First-principles data

According to PET-MAD-S 1.6 (machine-learned potential), Nowotny–Juza LiZnP has a shear modulus (Hill average) of 55.51 GPa, a Young's modulus (Hill average) of 130.3 GPa, an elastic constant C11 of 130.8 GPa, an elastic constant C12 of 34.56 GPa, an elastic constant C44 of 61.04 GPa and a Poisson's ratio (Hill average) of 0.174.
According to MACE-MPA-0 (machine-learned potential), Mg2PtAg (space group P4/mmm) has a shear modulus (Hill average) of 33.07 GPa, a Young's modulus (Hill average) of 86.96 GPa, an elastic constant C11 of 103.5 GPa, an elastic constant C12 of 58.98 GPa, an elastic constant C13 of 69.76 GPa and an elastic constant C33 of 101.1 GPa.
At the PET-OMat-S+D3(BJ) (machine-learned potential) level, Hf₃Zr₂S₉Se (space group Cm) shows a shear modulus (Hill average) of 28.09 GPa, a Young's modulus (Hill average) of 68.58 GPa and a Poisson's ratio (Hill average) of 0.221.
At the SevenNet-0 (machine-learned potential) level, MgSnGeO₅ (space group Amm2) shows a shear modulus (Hill average) of 60.65 GPa, a Young's modulus (Hill average) of 159.5 GPa, a Poisson's ratio (Hill average) of 0.315, a longitudinal speed of sound in a polycrystal of 6.713 km/s, a transverse speed of sound in a polycrystal of 3.490 km/s and an elastic Debye temperature of 503.4 K.
According to PET-OMat-S (machine-learned potential), Cu3NiZn4 (space group I4/mmm) has a shear modulus (Hill average) of 38.43 GPa, a Young's modulus (Hill average) of 104.2 GPa, a highest zone-centre vibration of the computed cell of 240.2 cm⁻¹, a Poisson's ratio (Hill average) of 0.356, a longitudinal speed of sound in a polycrystal of 4.533 km/s and a transverse speed of sound in a polycrystal of 2.146 km/s.
At the MACE-MPA-0 (machine-learned potential) level, IrCo₂ intermetallic (space group P-3m1) shows a shear modulus (Hill average) of 137.0 GPa, a Young's modulus (Hill average) of 349.2 GPa, an elastic constant C11 of 492.5 GPa, an elastic constant C12 of 178.5 GPa, an elastic constant C13 of 135.7 GPa and an elastic constant C33 of 444.9 GPa.
According to MACE-MPA-0 (machine-learned potential), YNbO4 (space group P21) has a shear modulus (Hill average) of 63.32 GPa, a Young's modulus (Hill average) of 163.3 GPa, a Poisson's ratio (Hill average) of 0.290, a longitudinal speed of sound in a polycrystal of 6.276 km/s, a transverse speed of sound in a polycrystal of 3.415 km/s and an elastic Debye temperature of 488.3 K.
According to MACE-MPA-0 (machine-learned potential), the cobalt ruthenium nickel silicide CoRu₂Ni₂Si₁₀ (space group Imm2) has a shear modulus (Hill average) of 28.66 GPa, a Young's modulus (Hill average) of 81.37 GPa, a highest zone-centre vibration of the computed cell of 377.9 cm⁻¹, a Poisson's ratio (Hill average) of 0.420, a longitudinal speed of sound in a polycrystal of 6.319 km/s and a transverse speed of sound in a polycrystal of 2.351 km/s.